Computed values

| crystal | symmetry | functional | result |
|---|---|---|---|
| cubic CuPd$_{2}$Zn | Fm$\bar{3}$m, cubic | DFT-r2SCAN | phonon-limited resistivity at 300 K along the most conductive direction (r2SCAN) 2.70 uOhm cm; ρ$_{max}$/ρ$_{min}$ over crystal directions in r2SCAN 1; phonon-limited electrical resistivity at 77 K from the Ziman formula 0.47 uOhm cm; r2SCAN phonon-limited TCR at 300 K 0.355 % per K; r2SCAN Drude scattering time τ at 300 K 52.6 fs; Drude plasma frequency calculated with r2SCAN 5.86 eV |
| BaHg2 | P6/mmm | DFT-r2SCAN | phonon-limited resistivity at 300 K along the most conductive direction (r2SCAN) 48.02 uOhm cm; ρ$_{max}$/ρ$_{min}$ over crystal directions in r2SCAN 1; phonon-limited resistivity at 77 K from the Ziman formula (r2SCAN) 11.51 uOhm cm; r2SCAN phonon-limited TCR at 300 K 0.337 % per K; r2SCAN Drude scattering time τ at 300 K 5.9 fs; Drude plasma frequency calculated with r2SCAN 4.15 eV |
| tetragonal InLa$_{2}$Th | P4/mmm, tetragonal | DFT-r2SCAN | phonon-limited resistivity at 300 K along the most conductive direction (r2SCAN) 123.70 uOhm cm; ρ$_{max}$/ρ$_{min}$ over crystal directions in r2SCAN 1.09; phonon-limited resistivity at 77 K from the Ziman formula (r2SCAN) 29.78 uOhm cm; r2SCAN phonon-limited TCR at 300 K 0.34 % per K; r2SCAN Drude scattering time τ at 300 K 2.6 fs; Drude plasma frequency calculated with r2SCAN 3.82 eV |
| Zr6ZnBi2 | P-62m | DFT-r2SCAN | phonon-limited resistivity at 300 K along the most conductive direction (r2SCAN) 21.34 uOhm cm |
| trigonal Be$_{2}$P$_{2}$Sc | P$\bar{3}$m1, trigonal | DFT-r2SCAN | phonon-limited resistivity at 300 K along the most conductive direction (r2SCAN) 13.62 uOhm cm; ρ$_{max}$/ρ$_{min}$ over crystal directions in r2SCAN 3.98; phonon-limited resistivity at 77 K from the Ziman formula (r2SCAN) 1.62 uOhm cm; relative temperature coefficient of the electron-phonon resistivity, d(ln ρ)/dT, at 300 K 0.419 % per K; r2SCAN Drude scattering time τ at 300 K 12.6 fs; Drude plasma frequency calculated with r2SCAN 4.62 eV |
| trigonal Be$_{2}$H$_{2}$Zr | P$\bar{3}$m1, trigonal | DFT-r2SCAN | phonon-limited resistivity at 300 K along the most conductive direction (r2SCAN) 12.16 uOhm cm; ρ$_{max}$/ρ$_{min}$ over crystal directions in r2SCAN 1.63; phonon-limited resistivity at 77 K from the Ziman formula (r2SCAN) 1.11 uOhm cm; r2SCAN phonon-limited TCR at 300 K 0.565 % per K; Drude scattering time τ at 300 K 92.1 fs; Drude plasma frequency calculated with r2SCAN 1.80 eV |
| orthorhombic HLaSi | Cmcm, orthorhombic | DFT-r2SCAN | phonon-limited resistivity at 300 K along the most conductive direction (r2SCAN) 24.28 uOhm cm; ρ$_{max}$/ρ$_{min}$ over crystal directions in r2SCAN 1.96; phonon-limited resistivity at 77 K from the Ziman formula (r2SCAN) 4.16 uOhm cm; relative temperature coefficient of the electron-phonon resistivity, d(ln ρ)/dT, at 300 K 0.422 % per K; r2SCAN Drude scattering time τ at 300 K 20.4 fs; Drude plasma frequency calculated with r2SCAN 2.64 eV |
| tetragonal Be$_{2}$Ir$_{2}$Th | I4/mmm, tetragonal | DFT-r2SCAN | phonon-limited resistivity at 300 K along the most conductive direction (r2SCAN) 10.84 uOhm cm; ρ$_{max}$/ρ$_{min}$ over crystal directions in r2SCAN 2.15; phonon-limited resistivity at 77 K from the Ziman formula (r2SCAN) 3.04 uOhm cm; r2SCAN phonon-limited TCR at 300 K 0.373 % per K; r2SCAN Drude scattering time τ at 300 K 14.8 fs; Drude plasma frequency calculated with r2SCAN 4.43 eV |
| tetragonal B$_{2}$Co$_{2}$La | I4/mmm, tetragonal | DFT-r2SCAN | phonon-limited resistivity at 300 K along the most conductive direction (r2SCAN) 19.00 uOhm cm; ρ$_{max}$/ρ$_{min}$ over crystal directions in r2SCAN 1.39; phonon-limited resistivity at 77 K from the Ziman formula (r2SCAN) 2.92 uOhm cm; relative temperature coefficient of the electron-phonon resistivity, d(ln ρ)/dT, at 300 K 0.42 % per K; r2SCAN Drude scattering time τ at 300 K 14.4 fs; Drude plasma frequency calculated with r2SCAN 3.82 eV |
| cubic AuLi$_{2}$Mg | F$\bar{4}$3m, cubic | DFT-r2SCAN | phonon-limited resistivity at 300 K along the most conductive direction (r2SCAN) 11.77 uOhm cm; ρ$_{max}$/ρ$_{min}$ over crystal directions in r2SCAN 1; phonon-limited resistivity at 77 K from the Ziman formula (r2SCAN) 2.12 uOhm cm; r2SCAN phonon-limited TCR at 300 K 0.365 % per K; r2SCAN Drude scattering time τ at 300 K 8.3 fs; Drude plasma frequency calculated with r2SCAN 7.06 eV |
| delta-H$_{2}$Y | Fm$\bar{3}$m, cubic | DFT-r2SCAN | phonon-limited resistivity at 300 K along the most conductive direction (r2SCAN) 15.97 uOhm cm |
| ZrCu2Be3 | P6/mmm | DFT-r2SCAN | phonon-limited resistivity at 300 K along the most conductive direction (r2SCAN) 9.80 uOhm cm; ρ$_{max}$/ρ$_{min}$ over crystal directions in r2SCAN 2.45; phonon-limited resistivity at 77 K from the Ziman formula (r2SCAN) 1.82 uOhm cm; relative temperature coefficient of the electron-phonon resistivity, d(ln ρ)/dT, at 300 K 0.413 % per K; r2SCAN Drude scattering time τ at 300 K 12.8 fs; Drude plasma frequency calculated with r2SCAN 4.86 eV |
| ScTiB4 | P6/mmm | DFT-r2SCAN | phonon-limited resistivity at 300 K along the most conductive direction (r2SCAN) 6.75 uOhm cm; ρ$_{max}$/ρ$_{min}$ over crystal directions in r2SCAN 1.18; phonon-limited resistivity at 77 K from the Ziman formula (r2SCAN) 0.16 uOhm cm; relative temperature coefficient of the electron-phonon resistivity, d(ln ρ)/dT, at 300 K 0.56 % per K; r2SCAN Drude scattering time τ at 300 K 24.2 fs; Drude plasma frequency calculated with r2SCAN 5.33 eV |
| hexagonal LaZn$_{5}$ | P6/mmm, hexagonal | DFT-r2SCAN | phonon-limited resistivity at 300 K along the most conductive direction (r2SCAN) 22.21 uOhm cm; ρ$_{max}$/ρ$_{min}$ over crystal directions in r2SCAN 1.75; phonon-limited resistivity at 77 K from the Ziman formula (r2SCAN) 6.13 uOhm cm; r2SCAN phonon-limited TCR at 300 K 0.35 % per K; r2SCAN Drude scattering time τ at 300 K 8.5 fs; Drude plasma frequency calculated with r2SCAN 4.32 eV |
| L12 Al$_{3}$Ti | - | DFT-r2SCAN | phonon-limited resistivity at 300 K along the most conductive direction (r2SCAN) 10.84 uOhm cm; ρ$_{max}$/ρ$_{min}$ over crystal directions in r2SCAN 1; phonon-limited resistivity at 77 K from the Ziman formula (r2SCAN) 0.86 uOhm cm; r2SCAN phonon-limited TCR at 300 K 0.41 % per K; r2SCAN Drude scattering time τ at 300 K 12.5 fs; Drude plasma frequency calculated with r2SCAN 6.02 eV |
| rhombohedral B$_{2}$CTi$_{2}$ | R$\bar{3}$m, rhombohedral | DFT-r2SCAN | phonon-limited resistivity at 300 K along the most conductive direction (r2SCAN) 6.39 uOhm cm; ρ$_{max}$/ρ$_{min}$ over crystal directions in r2SCAN 1.05; phonon-limited resistivity at 77 K from the Ziman formula (r2SCAN) 0.17 uOhm cm; relative temperature coefficient of the electron-phonon resistivity, d(ln ρ)/dT, at 300 K 0.56 % per K; r2SCAN Drude scattering time τ at 300 K 51.2 fs; Drude plasma frequency calculated with r2SCAN 3.80 eV |